Computed values

Crystal & Case & Method & Remark & Result \\
\hline
reaction Hf(NH2)CpCl* → Hf(NH2)Cl* + (Cp)* on Hf/N-terminated HfN(100) & - & harmonic transition-state theory on rev-vdW-DF2 & this method missed its lab check on barriers; a much lower path may exist & log10(k$_f$/s⁻¹) at 200 °C -1.2; log10(k$_f$/s⁻¹) at 300 °C 1.3; log10(k$_f$/s⁻¹) at 400 °C 3.0; log10 of the reverse reaction rate per site in s⁻¹ at unit coverages and 300 °C 3.8 \\
dissociation step Ir(CH$_2$CHCH$_2$)(CO)$_3$(ad) → Ir(CH$_2$CHCH$_2$)(CO)$_2$(ad) + CO(ad) on Ir(111) precovered with 5.6 × 10¹⁴ CO/cm² & 1.61 nm² cell & harmonic transition-state theory on optB88-vdW//rev-vdW-DF2 & the same calculation in rev-vdW-DF2 missed its lab check on clean surfaces' barriers; a bond is so stretched that an adsorbate may be little more than its pieces; a ligand is bound by another atom than usual; an adsorbed state may be short-lived; the barrier may be far too high, as the path may not begin at the reactant's lowest pose; may be too fast, as any rise to the separated fragments isn't counted & log10(k$_f$/s⁻¹) at 200 °C 4.1; log10(k$_f$/s⁻¹) at 300 °C 5.7; log10(k$_f$/s⁻¹) at 400 °C 6.8 \\
SiHF* → SiH* + F* elementary reaction on Si-terminated ZrSi$_2$ ((021) facet, axes c < a < b) & - & harmonic transition-state theory on optB88-vdW//rev-vdW-DF2 & the same calculation in rev-vdW-DF2 missed its lab check on barriers; the barrier may be too low, as DFT didn't follow the whole path & log10(k$_f$/s⁻¹) at 200 °C 6.9; log10(k$_f$/s⁻¹) at 300 °C 7.9; log10(k$_f$/s⁻¹) at 400 °C 8.6; log10 of the reverse reaction rate per site in s⁻¹ at unit coverages and 300 °C 5.0 \\
the reaction Al(CH3)Cl2* → AlCl2* + CH3* on Co(0001) & - & harmonic transition-state theory on RPBE//rev-vdW-DF2 & a bond is so stretched that an adsorbate may be little more than its pieces; the barrier may be far too high, as the path may not begin at the reactant's lowest pose; no saddle, as the path falls straight to the products & log10(k$_f$/s⁻¹) at 200 °C 8.3; log10(k$_f$/s⁻¹) at 300 °C 8.9; log10(k$_f$/s⁻¹) at 400 °C 9.3 \\
reaction TiCpCl3* + H* → TiCpCl2* + HCl* on Si-terminated C54-TiSi2(111) precovered with 13.9 H per nm² & 1.36 nm² cell & harmonic transition-state theory on rev-vdW-DF2 & this method missed its lab check on clean surfaces' barriers; the surface itself rearranges; may include a further rebuilding of the surface; may be too fast, as any rise to the separated fragments isn't counted & base-10 logarithm of the per-site forward rate constant in s⁻¹ at 200 °C and unit coverages -2.5; base-10 logarithm of the per-site forward rate constant in s⁻¹ at 300 °C and unit coverages 0.2; base-10 logarithm of the per-site forward rate constant in s⁻¹ at 400 °C and unit coverages 2.2 \\
reaction MoO(acac)2(OH)* + H* → MoO(acac)2* + H2O* on Mo(111) & acac: acetylacetonate & harmonic transition-state theory on RPBE//rev-vdW-DF2 & close to its periodic image, so may depend on the cell's size; the barrier may be far too high, as the path may not begin at the reactant's lowest pose; only an estimate, as no saddle converged & base-10 logarithm of the per-site forward rate constant in s⁻¹ at 200 °C and unit coverages -18.5; base-10 logarithm of the per-site forward rate constant in s⁻¹ at 300 °C and unit coverages -13.0; base-10 logarithm of the per-site forward rate constant in s⁻¹ at 400 °C and unit coverages -9.1 \\
elementary step SiHCl$_3$* → SiCl$_3$* + H* on the Si termination of NbSi$_2$(10$\bar{1}$2) at 16.3 nm⁻² F precoverage & 1.53 nm² cell & harmonic transition-state theory on RPBE//rev-vdW-DF2 & the surface itself rearranges; the layer has a lower arrangement that the search missed; the barrier may be too high, as the path starts above the reactants' lowest state; the layer rearranges into a higher form than its reference, and a lower one may exist; may include a further rebuilding of the surface; may be too fast, as any rise to the separated fragments isn't counted; the reactant is unbound in this method, so this means little & log10(k$_f$/s⁻¹) at 200 °C -38.0; log10(k$_f$/s⁻¹) at 300 °C -29.3; log10(k$_f$/s⁻¹) at 400 °C -23.2 \\
the reaction CFO* → CF* + O* on Pt(111) & - & harmonic transition-state theory on optB88-vdW//rev-vdW-DF2 & the same calculation in rev-vdW-DF2 missed its lab check on barriers & log10(k$_f$/s⁻¹) at 200 °C -13.1; log10(k$_f$/s⁻¹) at 300 °C -8.8; log10(k$_f$/s⁻¹) at 400 °C -5.7; log10 of the reverse reaction rate per site in s⁻¹ at unit coverages and 300 °C -2.5 \\
the reaction Al(CH3)* → Al* + CH3* on Al/Co-terminated CoAl(110) precovered with 7.7 Al(CH3) per nm² & 0.91 nm² cell & harmonic transition-state theory on r2SCAN+rVV10//rev-vdW-DF2 & the same calculation in rev-vdW-DF2 missed its lab check on clean surfaces' barriers; the energy of spin polarization is rev-vdW-DF2's; no saddle, and the path may rise further; the slab's lower magnetic state isn't used & log10(k$_f$/s⁻¹) at 200 °C -14.4; log10(k$_f$/s⁻¹) at 300 °C -9.3; log10(k$_f$/s⁻¹) at 400 °C -5.7; log10 of the reverse reaction rate per site in s⁻¹ at unit coverages and 300 °C 9.3 \\
CH$_3$C(CH)O(ads) → CH$_2$C(CH)O(ads) + H(ads) on Al/Cu-terminated η2-CuAl(001) in the b < c < a axis setting & - & harmonic transition-state theory on RPBE//rev-vdW-DF2 & - & log10(k$_f$/s⁻¹) at 200 °C -3.2; log10(k$_f$/s⁻¹) at 300 °C -0.5; log10(k$_f$/s⁻¹) at 400 °C 1.3; log10 of the reverse reaction rate per site in s⁻¹ at unit coverages and 300 °C 4.8 \\
the reaction Al(Me-amd)(C2H5)2* → Al(C2H5)2* + Me-amd* on Al-terminated NiAl(100) & Me-amd: N,N'-dimethylacetamidinate & harmonic transition-state theory on rev-vdW-DF2 & this method missed its lab check on barriers; a bond is so stretched that an adsorbate may be little more than its pieces & log10(k$_f$/s⁻¹) at 200 °C 5.4; log10(k$_f$/s⁻¹) at 300 °C 6.9; log10(k$_f$/s⁻¹) at 400 °C 7.9 \\
dissociation step Ru(CO)$_5$(ad) → Ru(CO)$_4$(ad) + CO(ad) on Ru(0001) precovered with 3.8 × 10¹⁴ CO/cm² & 1.59 nm² cell & harmonic transition-state theory on rev-vdW-DF2 & this method missed its lab check on clean surfaces' barriers; a ligand is bound by another atom than usual; it may split as it lands; the saddle is mainly another motion than the bond's breaking; may be too fast, as any rise to the separated fragments isn't counted & log10(k$_f$/s⁻¹) at 200 °C 12.5; log10(k$_f$/s⁻¹) at 300 °C 12.6; log10(k$_f$/s⁻¹) at 400 °C 12.6 \\
CH$_3$CH$_2$OH* → CH$_3$CHOH* + H* on Rh(111) with 2.5 nm⁻² of preadsorbed N,N'-dimethylacetamidinate & 1.57 nm² cell, Me-amd: N,N'-dimethylacetamidinate & harmonic transition-state theory on r2SCAN+rVV10//rev-vdW-DF2 & the same calculation in rev-vdW-DF2 missed its lab check on clean surfaces' barriers; the slab's lower magnetic state isn't used & log10(k$_f$/s⁻¹) at 200 °C 5.8; log10(k$_f$/s⁻¹) at 300 °C 7.0; log10(k$_f$/s⁻¹) at 400 °C 7.8; log10 of the reverse reaction rate per site in s⁻¹ at unit coverages and 300 °C 5.6 \\
CH$_2$CHCH$_2$* → CH$_2$CCH$_2$* + H* on δ-Ni$_2$Si(100) (b < a < c), Ni-terminated, 1.9 Cl nm⁻² precoverage & 1.05 nm² cell & harmonic transition-state theory on RPBE//rev-vdW-DF2 & - & log10(k$_f$/s⁻¹) at 200 °C -0.3; log10(k$_f$/s⁻¹) at 300 °C 2.0; log10(k$_f$/s⁻¹) at 400 °C 3.6 \\
formation of Hf(CH$_3$)* and CH$_4$* from Hf(CH$_3$)$_2$* and H* on the silicon-terminated HfSi(210) surface (indexed with b < c < a) & - & harmonic transition-state theory on RPBE//rev-vdW-DF2 & the saddle is only one stage's, and another may be higher; a lower minimum lies just before the saddle; DFT didn't follow the whole path & base-10 logarithm of the per-site forward rate constant in s⁻¹ at 200 °C and unit coverages 2.8; base-10 logarithm of the per-site forward rate constant in s⁻¹ at 300 °C and unit coverages 4.6; base-10 logarithm of the per-site forward rate constant in s⁻¹ at 400 °C and unit coverages 5.9 \\
dissociation of adsorbed CH$_3$NC(CH$_2$)NCH$_2$ into adsorbed CH$_3$NC(CH$_2$)N and CH$_2$ on the (101) surface of θ-CuAl$_2$, Al/Cu-terminated & - & harmonic transition-state theory on RPBE//rev-vdW-DF2 & - & log10(k$_f$/s⁻¹) at 200 °C 1.1; log10(k$_f$/s⁻¹) at 300 °C 3.3; log10(k$_f$/s⁻¹) at 400 °C 4.9 \\